Simulation summary

HSE06 predicts that a S_O center in m-hafnium(IV) oxide (charge -1, spin 1/2, on the O site with 3 Hf at a mean 2.08 Å, about C1 symmetry, nucleus: Hf with 6 O at 2.14 to 2.26 Å and 1 S at 2.39 Å, with the most spin) (remark: hardly checked against measurements for such a metal; the orbital term is left out, and may be large; the isotropic part lacks core polarization) has a hafnium-177 hyperfine interaction tensor eigenvalue closest to zero of -13.9 MHz, a ¹⁷⁷Hf principal hyperfine coupling constant (middle by magnitude) of -26.7 MHz and a ¹⁷⁷Hf HFC principal value A_ii (greatest in magnitude) of -39.0 MHz.